First-principles data

1. Ba2TaSnO6 (space group P4/mmm), at a pressure of 8 GPa: GGA-PBEsol volume per atom 13.5 Å^3/atom